DFT results

film of triclinic HfZrO4 (001) [baddeleyite (001)] on tetragonal Ba3SiO5 (001); r2SCAN+rVV10 with HSE06 band edges; valence band discontinuity ΔE_v (positive if higher in HfZrO4) -1.86 eV; conduction band discontinuity ΔE_c (positive if higher in HfZrO4) -1.43 eV
CoC2N2S2 (2L); r2SCAN+rVV10; work of separation W_sep 0.222 J/m²; in-plane interlayer spring constant per unit area (k_∥) 12.1 GPa/nm; interlayer distance between facing atomic planes 2.725 Å
arsenic substitutional impurity on the silicon site at the interface between Mo(110) and 4H-SiC(0001), 0.61×10¹⁴ atoms/cm²; DFT (r2SCAN) (remark: the reference site may not be converged; an idealized interface; this method failed its lab check on Si and Ge); E_seg (bulk 4H-SiC → interface) -1.94 eV
film of tetragonal Ti4O5 (101) on TiO2 (101) (I4_1/amd); r2SCAN+rVV10; minimum distance across the interface d_min 1.96 Å; dipole potential step across the interface -1.71 eV
Ge_Si at the TiSi(001)/Si(111) interface, 1.95×10¹⁴ atoms/cm²; DFT (r2SCAN) (remark: an idealized interface; this method failed its lab check); ΔΦ_Bn (doped − undoped) -0.01 eV
film of cubic GaSb (100) on tetragonal ZnSnAs2 (100), lattice match 3; r2SCAN+rVV10; closest atomic contact across the interface 2.45 Å
film of tetragonal Ba2ZnN2 (001) on tetragonal ZnSiAs2 (101); r2SCAN+rVV10 with HSE06 band edges; valence band discontinuity ΔE_v (positive if higher in Ba2ZnN2) -0.06 eV; conduction band discontinuity ΔE_c (positive if higher in Ba2ZnN2) -0.57 eV
SrZrO3/CaHfO3 heterojunction on CaHfO3(001); a dielectric-dependent hybrid + SOC; valence band discontinuity ΔE_v (positive if higher in SrZrO3) -0.117 eV; calculated energy gap of SrZrO3 5.896 eV; calculated energy gap of CaHfO3 6.698 eV